DFT results

Ba3Lu2O5S (P4/mmm) | r2SCAN | atomic volume: 19.2 Å³ per atom
Ag2Zn(CO3)2 (C2/m, monoclinic) | r2SCAN | electron effective mass m*: 0.54 m_e
LaMnO4 (P21/c) | r2SCAN+U | electron DOS mass mde: 4.6 m_e | NC (300 K): 2.5e+20 per cm³ | energy separation to the next conduction band of the same spin: 0.00 eV | spin splitting between the conduction band edges: 0.96 eV | effective mass of a hole (m*h): 1.7 m_e | hole density-of-states effective mass: 1.9 m_e
SrAl2As2 (P63/mmc) | r2SCAN | in-plane (ab) hole effective mass: 0.56 m_e | mh* along c: 0.097 m_e
cesium rubidium neptunium fluoride CsRb2NpF8 (I-4m2, tetragonal), 237Np Mössbauer spectrum | r2SCAN | δ(Np) relative to NpAl2: -35 mm/s
SnAs2Se4 (Cmcm, orthorhombic) | r2SCAN | formation energy per atom: -0.14 eV/atom
barium silver germanide BaAg4Ge2 (Cmmm, orthorhombic) | r2SCAN | C44: 39.3 GPa | C55: 20.6 GPa | C66: 32.9 GPa
(H3O)Nd(SO4)2 (P21/c, monoclinic) | r2SCAN+rVV10 | average Bader charge of Nd: 2.37 e | average Bader charge of H: 0.69 e | average Bader charge of S: 4.08 e | average Bader charge of O: -1.40 e